Computed values

formula & symmetry & system & functional & remark & result \\
\hline
amorphous SiO2 with 4.1 OH per nm² & - & reaction O-H* + Ru(dmpd)2 → O-Ru(dmpd)* + Hdmpd (Ru(dmpd)2 = bis(2,4-dimethylpentadienyl)ruthenium) at a full inhibitor layer of bis(dimethylamino)dimethylsilane (bound by SiMe2(NMe2)2 + H* → SiC4H12N* + C2H7N; 2.1 per nm²), 1.45 nm² cell, gas at 10 Pa & transition-state theory on ωB97M-V//r2SCAN+rVV10 & not checked against measurements; from a constrained structure, not a true saddle; one patch of a glass that a learned potential made; the slab has a lower form; with estimated vibrations & Arrhenius activation energy for reaction from the adsorbed state (250 °C) 1.81 eV; log10[k(250 °C)/s⁻¹] for the adsorbed precursor state reacting -3.9; log10 of the rate constant of the reverse reaction in s⁻¹ at 250 °C 8.4; log10 of the fraction of impinging molecules that react at 250 °C -14.4 \\
gas-phase reaction Os(CO)4 → Os(CO)3 + CO & - & - & a collision-limit estimate on ωB97M-V//PBE0-D3(BJ) & not checked against measurements & log10 of an upper bound on the high-pressure rate constant in s⁻¹ at 200 °C -2.3; log10 of an upper bound on the high-pressure rate constant in s⁻¹ at 300 °C 1.4; log10 of an upper bound on the high-pressure rate constant in s⁻¹ at 400 °C 3.9 \\
the gas-phase reaction PH2(NiPr2) → PH + HNiPr2 & - & - & ωB97M(2)//PBE0-D3(BJ) & not checked against measurements; the products need a change of spin & enthalpy of activation at 298 K (one step) 213.1 kJ/mol \\
diamond cubic Si & - & Mn interstitial defect, charge 0, spin 3/2, about C3v symmetry, nucleus: Mn with 10 Si at 2.42 to 2.79 Å, part of the defect and with the most spin & r2SCAN on HSE06 geometries & transition-metal guests' couplings missed their lab check; the orbital term is left out, and may be large & A$_{iso}$(⁵⁵Mn) -78.8 MHz; axial hyperfine constant b(⁵⁵Mn) (A∥ = A$_{iso}$ + 2b) 9.33 MHz \\
gas-phase reaction W(OMe)5 → W(OMe)4 + OMe & - & - & ωB97M(2)//PBE0-D3(BJ) & not checked against measurements & enthalpy of bond dissociation at 298 K 309.1 kJ/mol \\
monolayer SnSe (SnS type) & - & zigzag strain: +4%, armchair axis: fixed, ions relaxed, initial structure: polar & DFT (PBEsol) & not checked against measurements; the polar form is unstable; another form is lower than the polar one & valence-band maximum (VBM) vs. vacuum above the slab -4.323 eV; conduction band edge E$_{c}$ relative to the vacuum level on the upper side -3.777 eV \\
single Al atom on free-standing monolayer 1H-WSe$_{2}$ with a V_WSe6 vacancy complex (one W and its six Se neighbours missing) & - & - & rev-vdW-DF2 on r2SCAN+rVV10 geometries & the same calculation in r2SCAN+rVV10 missed its lab check; the empty opening is metastable & depth of the deepest binding site below the free-atom energy (positive if bound) 5.98 eV; energy of the lowest-energy site referenced to the adatom on the pristine sheet -5.09 eV \\
H-covered Si(001)-2×1, with one Sn atom just under the site & - & reaction H* + H* → H2(g) (recombinative desorption) at neighbouring atoms of two dimers in one row (Si-H and Si-H), 2.36 nm² cell & rev-vdW-DF2//r2SCAN+rVV10 & r2SCAN+rVV10 missed its lab check on barriers; its electronic state is in doubt & ΔE‡ 2.10 eV; backward barrier from the adsorbed products -0.08 eV \\
amorphous InGaZnO$_{4}$ with a low mass density of 4.75 g cm⁻³ & - & In atom (neighbours O at 2.06, 2.10 and 2.26 Å; nearest metal Zn at 2.76 Å; 2.35 Å from the defect) with the most spin in its sphere at an O vacancy holding one H (charge 0; as H on metal; the missing O was bonded to 2 In and 1 Zn; nearest metals Zn at 1.7 Å, In at 2.3 Å, In at 2.4 Å, Ga at 3.2 Å and Ga at 3.7 Å) & LAK on r2SCAN geometries & a learned potential made the glass; this form is never the stable one in HSE06 & spin-up minus spin-down s-electron count in the atomic PAW sphere 0.154 electrons; p component of the local spin magnetization in the PAW sphere 0.073 electrons; local d spin magnetization in the PAW sphere 0.004 electrons \\
gas-phase fragmentation reaction [In(NCO)$_{2}$]⁺ → [NCO]⁺ + In(NCO) & - & - & ωB97M-V//ωB97X-D3(BJ) & not checked against measurements & ΔE of dissociation at 0 K 5.28 eV \\
germanium-doped rocksalt Al$_{0.67}$Sc$_{0.33}$N, dopant site fraction 6.25%, compensating cation-vacancy site fraction 2.08% & - & unstressed, disorder represented by a single Al$_{28}$Sc$_{16}$Ge$_{3}$N$_{48}$ quasirandom cell & DFT (r2SCAN) & the same calculation in r2SCAN+rVV10 missed its lab check & energy referenced to the wurtzite polymorph 165.0 meV per formula unit \\
polar Pca2₁ Hf$_{0.5}$Zr$_{0.5}$O$_{2}$ with cation-site fractions of 12.5% Al and 6.25% W & - & unstressed, disorder represented by a single Hf$_{13}$Zr$_{13}$Al$_{4}$W$_{2}$O$_{64}$ quasirandom cell & r2SCAN+rVV10 & - & effective CN of W 5.0; mean bond length at W sites 1.884 Å; effective CN of O 3.0; mean bond length at O sites 2.068 Å \\
gas-phase dissociation IrCp(N2) → Ir(N2) + Cp & - & - & r2SCAN-D4//ωB97X-D3(BJ) & not checked against measurements & BDE(0 K) 3.57 eV \\
4H-SiC & - & Ni interstitial defect, direction-averaged, 4H stacking, 1 × 10²⁰ uncharged defects per cm³ & PBEsol (partly with r2SCAN force constants) + T-matrix and Boltzmann transport & the same calculation in r2SCAN missed its lab check; from a small supercell, whose images affect the defect strongly & phonon heat conductivity at a temperature of 200 K 297 W m⁻¹ K⁻¹; phonon heat conductivity at a temperature of 400 K 135 W m⁻¹ K⁻¹; phonon heat conductivity at a temperature of 600 K 91.6 W m⁻¹ K⁻¹ \\
reaction Sc(OH)$_{3}$(g) → Sc(OH)$_{2}$(g) + OH(g) & - & - & CCSD(T)//ωB97X-D3(BJ) & not checked against measurements & BDE(0 K) 5.56 eV \\
gas-phase dissociative electron attachment e⁻ + Sn(allyl)Me3 → Sn(allyl)Me2 + CH3⁻ & - & - & B2GP-PLYP-D3(BJ)//ωB97X-D3(BJ) & not checked against measurements & thermodynamic energy threshold E$_{thr}$ at 0 K 2.92 eV \\
atomic H adsorbed on bare WC(0001), ending in W & - & coverage of 1.14 × 10¹⁴ cm⁻² & r2SCAN+rVV10 & - & shortest bond from adsorbate H to surface W 1.96 Å \\
PtSbSe & P2$_{1}$3, #198 & DFT-r2SCAN optimised crystal structure & r2SCAN + SOC & - & ρλ at constant λ 22.3 ×10⁻¹⁶ Ω m² \\
gas-phase reaction Al(C2H5)2(hfac) → AlH(C2H5)(hfac) + C2H4 & - & hfac: hexafluoroacetylacetonate & rev-vdW-DF2//PBE0-D3(BJ) & not checked against measurements & molar reaction enthalpy at 298 K 117.1 kJ/mol \\
SiF$_{2}$(OSiH$_{3}$)⁻(g) → SiF$_{2}$⁻(g) + SiH$_{3}$O(g) & - & - & ωB97M-V//ωB97X-D3(BJ) & not checked against measurements & ΔE of dissociation at 0 K 5.59 eV \\
slab model of the tetragonal ZrO$_{2}$ (001) surface (P42/nmc, free-standing, 6 cation layers) & - & indexed with a = 3.6 Å, b = 3.6 Å, c = 5.2 Å, coverage of 2 NH$_{3}$ per 26 Å² on each surface & one-shot HSE06 on r2SCAN+rVV10 orbitals and geometries & not checked against measurements; it may have no barrier to the lower form; sensitive to the arrangement of H; only metastable; the k-mesh can miss a band edge & electron affinity measured from the bulk E$_{C}$ to the mean of the two surface vacuum levels -0.58 eV \\
non-crystalline In-Zn oxide of metal composition In:Zn = 2:1 & - & O atom (bonded to 3 In and 1 Zn at 1.94 to 2.42 Å), defect-free, melt-quenched sample 1 & LAK on r2SCAN geometries & such values missed their lab check; a learned potential made the glass & ¹⁷O C_Q -2.77 MHz \\
non-crystalline In–Ga–Zn oxide with [In]:[Ga]:[Zn] = 1:3:6 & - & O atom (bonded to 2 Ga and 2 Zn; 3.30 Å from the defect) at interstitial H (charge +1; as a hydroxyl; nearest metals Zn at 2.4 Å, Ga at 2.5 Å, Zn at 2.6 Å, Zn at 2.8 Å and Zn at 2.9 Å) & HSE06 on r2SCAN geometries & such values missed their lab check; a learned potential made the glass & ¹⁷O C_Q 3.60 MHz \\
bare AlN(10-10) & - & surface N atom (bonded to 3 Al, and to Mg of the adsorbate; 0.1 Å above the adsorbate-free surface's top heavy atom; one of 2 alike) beside intact adsorbed MgCp2, coverage 1.08 per nm² & r2SCAN+rVV10 & partly dissociated, with a bond stretched by over 18% & shortest N-Al bond distance 1.83 Å; longest N-Al bond distance 1.88 Å; surface–adsorbate N–Mg bond length 2.12 Å \\
gas-phase dissociative ionization e⁻ + W(CO)4(SMe2) → W(CO)3(SMe2) + CO⁺ + 2 e⁻ & - & - & B2GP-PLYP-D3(BJ)//ωB97X-D3(BJ) & not checked against measurements & thermodynamic energy threshold E$_{thr}$ at 0 K 16.09 eV \\
a single Co adatom on monolayer h-BN & - & - & transition-state theory on rev-vdW-DF2 with r2SCAN+rVV10's prefactor & the same calculation in r2SCAN+rVV10 missed its lab check on barriers & adatom hop rate per path along the easy diffusion direction at 25 °C 4e+10 s⁻¹; adatom hop rate per path along the easy diffusion direction at 100 °C 1e+11 s⁻¹ \\
elementary step CH$_{3}$I* + * → CH$_{3}$* + I* on NiSi$_{2}$(111) with Si termination & - & - & harmonic transition-state theory on RPBE//rev-vdW-DF2 & - & log10 k$_{b}$ (s⁻¹ per site, unit coverages) at 300 °C -9.4; log10 of the reactive sticking coefficient at 300 °C -10.8 \\
bare Mo(110) & - & O atom (in C5MoO5; bonded to C, and to Mo of the surface) of the adsorbed product of the step Mo(CO)6 → Mo(CO)5* + CO*, coverage 0.89 per nm² & RPBE ΔSCF on r2SCAN+rVV10 geometries & not checked against measurements; the product may have lower forms & core-level shift (CLS) of O 1s, after addition of the surface's pre-adsorption work function, with respect to O bound to C in the free hexacarbonylmolybdenum(0) molecule -4.33 eV \\
gas-phase dissociative ionization e⁻ + SiMe2Br2 → SiMe2Br⁺ + Br + 2 e⁻ & - & - & ωB97M-V//ωB97X-D3(BJ) & not checked against measurements & thermodynamic energy threshold E$_{thr}$ at 0 K 10.72 eV \\
sphalerite-type GaN with Ca and Zr occupying 8.33% and 8.33% of the cation sublattice, respectively & - & unstressed, disorder represented by a single Ga$_{40}$Ca$_{4}$Zr$_{4}$N$_{48}$ quasirandom cell & DFT-LDA & not checked against measurements & lattice parameter a 4.552 Å \\
monoclinic HfO$_{2}$ & P2$_{1}$/c, #14 & diffusion of interstitial F, path: the lowest for long-range travel within one plane, charge -1 & hybrid DFT (HSE06) & not checked against measurements & diffusion barrier 1.41 eV; activation volume for migration (positive when the barrier increases with pressure) 10.6 Å3; rate of change of the diffusion barrier with equibiaxial tensile strain in the (001) plane -106 meV/%; strain coefficient of the migration energy under uniaxial tension along [100] -96 meV/% \\
dissociative electron ionisation of an isolated TaO$_{2}$I molecule into TaOI⁺, atomic oxygen and 2 outgoing electrons & - & - & PBE0-D3(BJ)//ωB97X-D3(BJ) & not checked against measurements & thermodynamic energy threshold E$_{thr}$ at 0 K 14.52 eV \\